First-principles data

Formula & System & Theory & Remark & Result \\
\hline
amorphous oxide of Ga and Zn in the atomic ratio 1:2 & O atom (bonded to 2 Ga and 1 Zn; 3.00 Å from the defect) at an O vacancy with one H 2.6 Å away (charge -1; as H on metal; the missing O was bonded to 4 Zn; the metals nearest to the vacant site are Zn at 1.5 Å, Zn at 1.6 Å, Zn at 1.8 Å, Zn at 2.1 Å and Zn at 3.5 Å) & LAK on r²SCAN geometries & such values missed their lab check; a learned potential made the glass; metals trap two of the electrons, and in HSE06 such forms are almost never as stable as charge +1 & ¹⁷O NMR quadrupolar coupling parameter C_Q 4.73 MHz \\
amorphous In2O3 (a-In2O3) & O atom (of a hydroxyl; neighbours In at 2.23 Å (which has 6 O), In at 2.38 Å (5 O), In at 2.59 Å (5 O); H at 0.986 Å; 0.99 Å from the defect) at interstitial H (charge -1; as a hydroxyl; nearest metals In at 2.5 Å, In at 2.6 Å, In at 2.8 Å, In at 2.9 Å and In at 3.0 Å) & HSE06 on r²SCAN geometries & such values missed their lab check; a learned potential made the glass; it may ionize in a larger cell; metals trap two of the electrons, and in HSE06 such forms are almost never as stable as charge +1; includes a lasting rearrangement of the glass & ¹⁷O NMR quadrupolar coupling parameter C_Q -5.11 MHz; quadrupole asymmetry parameter η 0.48 \\
amorphous In-Ga oxide (In:Ga = 3:1) & O atom (bonded to 3 In and 1 Ga; 2.91 Å from the defect) at an O vacancy holding two H (charge 0; as two H on metals; the missing O was bonded to 3 In and 1 Ga; nearest metals Ga at 2.1 Å, In at 2.2 Å, In at 2.2 Å, In at 2.3 Å and In at 3.6 Å) & LAK on r²SCAN geometries & such values missed their lab check; a learned potential made the glass & ¹⁷O NMR quadrupolar coupling parameter C_Q 1.35 MHz \\
amorphous Ga2O3 (a-Ga2O3) & O atom (bonded to 3 Ga; 1.69 Å from the defect) at interstitial H (charge -1; as a hydroxyl; nearest metals Ga at 2.4 Å, Ga at 2.5 Å, Ga at 2.7 Å, Ga at 2.7 Å and Ga at 2.8 Å) & DFT-r2SCAN & such values missed their lab check; a learned potential made the glass; metals trap two of the electrons & ¹⁷O NMR quadrupolar coupling parameter C_Q 3.85 MHz; quadrupole asymmetry parameter η 0.43 \\
amorphous oxide of In and Zn in the atomic ratio 5:1 & O atom (bonded to 3 In and 1 Zn; 3.54 Å from the defect) at an O vacancy holding two H (charge 0; as two H on metals; the missing O was bonded to 3 In; nearest metals In at 2.0 Å, In at 2.1 Å, In at 2.2 Å, In at 3.3 Å and Zn at 3.3 Å) & HSE06 on r²SCAN geometries & such values missed their lab check; a learned potential made the glass & ¹⁷O NMR quadrupolar coupling parameter C_Q -2.08 MHz \\
amorphous In-Ga-Zn oxide (In:Ga:Zn = 4:1:1) & O atom (bonded to 1 In, 1 Ga and 2 Zn; 3.88 Å from the defect) at interstitial H (charge -1; as H on metal; nearest metals In at 1.8 Å, Zn at 2.0 Å, In at 2.6 Å, Ga at 3.0 Å and Ga at 3.2 Å) & HSE06 on r²SCAN geometries & such values missed their lab check; a learned potential made the glass; usually not the lowest form at this charge & ¹⁷O NMR quadrupolar coupling parameter C_Q 2.55 MHz \\
a-InGaZnO (In:Ga:Zn = 2:1:2) & O atom (bonded to 1 Ga and 3 Zn at 1.91 to 2.06 Å), sample 5, generated by quenching, no defect introduced & HSE06 on r²SCAN geometries & such values missed their lab check; a learned potential made the glass; the sign means little, as η is near 1 & ¹⁷O NMR quadrupolar coupling parameter C_Q 3.30 MHz \\
amorphous oxide of In and Ga in the atomic ratio 1:5 & O atom (bonded to 3 Ga; 2.71 Å from the defect) at interstitial H (charge +1; as a hydroxyl; nearest metals Ga at 2.5 Å, Ga at 2.6 Å, In at 2.8 Å, Ga at 2.8 Å and In at 2.9 Å) & HSE06 on r²SCAN geometries & such values missed their lab check; a learned potential made the glass & ¹⁷O NMR quadrupolar coupling parameter C_Q 5.78 MHz \\
amorphous oxide of In and Ga in the atomic ratio 2:1 & O atom (bonded to 3 In; 3.14 Å from the defect) at an O vacancy (charge 0; the missing O was bonded to 2 In and 1 Ga; nearest metals In at 1.9 Å, In at 2.1 Å, Ga at 2.2 Å, In at 3.6 Å and In at 3.6 Å) & HSE06 on r²SCAN geometries & such values missed their lab check; a learned potential made the glass; it may ionize in a larger cell & ¹⁷O NMR quadrupolar coupling parameter C_Q 6.31 MHz \\
amorphous oxide of In and Ga in the atomic ratio 1:2 & O atom (bonded to 2 In and 1 Ga; 2.54 Å from the defect) at an O vacancy (charge +2; the missing O was bonded to 1 In and 2 Ga; nearest metals In at 2.4 Å, Ga at 2.5 Å, Ga at 2.6 Å, Ga at 2.8 Å and Ga at 3.2 Å) & DFT-r2SCAN & such values missed their lab check; a learned potential made the glass; includes a lasting rearrangement of the glass & ¹⁷O NMR quadrupolar coupling parameter C_Q 4.22 MHz; quadrupole asymmetry parameter η 0.53 \\
amorphous In-Ga oxide (In:Ga = 1:1) & O atom (bonded to 3 In and 1 Ga at 2.07 to 2.19 Å), defect-free, quenched sample 8 & HSE06 on r²SCAN geometries & such values missed their lab check; a learned potential made the glass & ¹⁷O NMR quadrupolar coupling parameter C_Q 1.90 MHz \\
a-InGaZnO (In:Ga:Zn = 10:1:1) & O atom (bonded to 3 In; 3.57 Å from the defect) at interstitial H (charge -1; as H on metal; nearest metals In at 1.8 Å, In at 2.8 Å, Zn at 2.9 Å, Ga at 3.2 Å and In at 3.2 Å) & DFT-r2SCAN & such values missed their lab check; a learned potential made the glass; usually not the lowest form at this charge; includes a lasting rearrangement of the glass; the sign means little, as η is near 1 & ¹⁷O NMR quadrupolar coupling parameter C_Q -4.75 MHz; quadrupole asymmetry parameter η 0.98 \\
amorphous oxide of Ga and Zn in the atomic ratio 5:1 & O atom (bonded to 2 Ga and 1 Zn; 3.11 Å from the defect) at interstitial H (charge +1; as a hydroxyl; nearest metals Ga at 2.4 Å, Zn at 2.6 Å, Ga at 2.6 Å, Zn at 3.1 Å and Ga at 3.1 Å) & HSE06 on r²SCAN geometries & such values missed their lab check; a learned potential made the glass; includes a lasting rearrangement of the glass & ¹⁷O NMR quadrupolar coupling parameter C_Q 6.21 MHz \\
amorphous oxide of In and Zn in the atomic ratio 1:1 & O atom (bonded to 3 In and 1 Zn; to 4 In and 1 Zn without the defect; 3.30 Å from the defect) at an O vacancy (charge 0; the missing O was bonded to 3 In; nearest metals In at 2.0 Å, In at 2.3 Å, In at 2.6 Å, Zn at 3.2 Å and Zn at 3.3 Å) & LAK on r²SCAN geometries & such values missed their lab check; a learned potential made the glass; it may ionize in a larger cell & ¹⁷O NMR quadrupolar coupling parameter C_Q -2.22 MHz \\
amorphous oxide of In and Zn in the atomic ratio 2:1 & O atom (bonded to 2 In and 2 Zn; 3.80 Å from the defect) at interstitial H (charge -1; as a hydroxyl; nearest metals Zn at 2.1 Å, Zn at 2.4 Å, In at 2.7 Å, In at 2.8 Å and In at 2.9 Å) & DFT-r2SCAN & such values missed their lab check; a learned potential made the glass; it may ionize in a larger cell; metals trap two of the electrons, and in HSE06 such forms are almost never as stable as charge +1 & ¹⁷O NMR quadrupolar coupling parameter C_Q 2.11 MHz; quadrupole asymmetry parameter η 0.62 \\
amorphous Ga-Zn oxide (Ga:Zn = 1:5) & O atom (bonded to 1 Ga and 3 Zn; 3.60 Å from the defect) at interstitial H (charge -1; as a hydroxyl; nearest metals Zn at 2.4 Å, Zn at 2.4 Å, Zn at 2.5 Å, Ga at 2.6 Å and Zn at 2.8 Å) & DFT-r2SCAN & such values missed their lab check; a learned potential made the glass; metals trap two of the electrons, and in HSE06 such forms are almost never as stable as charge +1 & ¹⁷O NMR quadrupolar coupling parameter C_Q 4.36 MHz; quadrupole asymmetry parameter η 0.83 \\
a-InGaZnO (In:Ga:Zn = 1:3:2) & O atom (bonded to 1 In, 1 Ga and 1 Zn; 3.33 Å from the defect) at an O vacancy (charge 0; the missing O was bonded to 1 In and 2 Ga; nearest metals Ga at 1.8 Å, In at 1.8 Å, Ga at 2.8 Å, Ga at 3.3 Å and Zn at 3.3 Å) & DFT-r2SCAN & such values missed their lab check; a learned potential made the glass & ¹⁷O NMR quadrupolar coupling parameter C_Q 5.28 MHz; quadrupole asymmetry parameter η 0.50 \\
a-InGaZnO (In:Ga:Zn = 3:2:1) & O atom (bonded to 2 In and 1 Ga at 1.88 to 2.11 Å), sample 7, generated by quenching, no defect introduced & DFT-r2SCAN & such values missed their lab check; a learned potential made the glass & ¹⁷O NMR quadrupolar coupling parameter C_Q 5.01 MHz; quadrupole asymmetry parameter η 0.58 \\
amorphous oxide of In and Zn in the atomic ratio 1:2 & O atom (bonded to 3 In and 1 Zn at 1.92 to 2.48 Å), sample 5, generated by quenching, no defect introduced & DFT-r2SCAN & such values missed their lab check; a learned potential made the glass & ¹⁷O NMR quadrupolar coupling parameter C_Q -1.96 MHz; quadrupole asymmetry parameter η 0.55 \\
a-InGaZnO (In:Ga:Zn = 1:1:2) & O atom (bonded to 1 In and 3 Zn; 3.57 Å from the defect) at an O vacancy with one H 2.4 Å away (charge -1; as H on metal; the missing O was bonded to 1 In, 1 Ga and 2 Zn; the metals nearest to the vacant site are Zn at 1.5 Å, Zn at 1.6 Å, In at 2.0 Å, Ga at 3.0 Å and Ga at 3.6 Å) & DFT-r2SCAN & such values missed their lab check; a learned potential made the glass; it may ionize in a larger cell; metals trap two of the electrons, and in HSE06 such forms are almost never as stable as charge +1; includes a lasting rearrangement of the glass & ¹⁷O NMR quadrupolar coupling parameter C_Q -1.41 MHz; quadrupole asymmetry parameter η 0.56 \\
a-InGaZnO (In:Ga:Zn = 1:1:4) & O atom (bonded to 2 In and 2 Zn; 3.92 Å from the defect) at interstitial H (charge +1; as a hydroxyl; nearest metals Zn at 2.4 Å, Zn at 2.5 Å, Zn at 2.5 Å, Zn at 2.7 Å and In at 3.2 Å) & LAK on r²SCAN geometries & such values missed their lab check; a learned potential made the glass & ¹⁷O NMR quadrupolar coupling parameter C_Q -1.30 MHz \\
amorphous In-Ga-Zn oxide (In:Ga:Zn = 2:3:1) & O atom (bonded to 1 In and 2 Ga at 1.84 to 2.13 Å), defect-free, quenched sample 6 & HSE06 on r²SCAN geometries & such values missed their lab check; a learned potential made the glass & ¹⁷O NMR quadrupolar coupling parameter C_Q 6.44 MHz \\
amorphous In-Zn oxide (In:Zn = 1:3) & O atom (bonded to 4 Zn; 3.92 Å from the defect) at interstitial H (charge +1; as a hydroxyl; nearest metals Zn at 2.3 Å, Zn at 2.4 Å, In at 2.6 Å, In at 2.8 Å and In at 2.9 Å) & DFT-r2SCAN & such values missed their lab check; a learned potential made the glass & ¹⁷O NMR quadrupolar coupling parameter C_Q -2.15 MHz; quadrupole asymmetry parameter η 0.59 \\
amorphous In-Zn oxide (In:Zn = 1:5) & O atom (bonded to 4 Zn; 2.96 Å from the defect) at an O vacancy with one H 3.5 Å away (charge -1; as H on metal; the missing O was bonded to 1 In and 3 Zn; the metals nearest to the vacant site are In at 1.6 Å, Zn at 1.9 Å, Zn at 2.6 Å, Zn at 2.6 Å and Zn at 3.0 Å) & LAK on r²SCAN geometries & such values missed their lab check; a learned potential made the glass; metals trap two of the electrons, and in HSE06 such forms are almost never as stable as charge +1; includes a lasting rearrangement of the glass & ¹⁷O NMR quadrupolar coupling parameter C_Q 1.37 MHz \\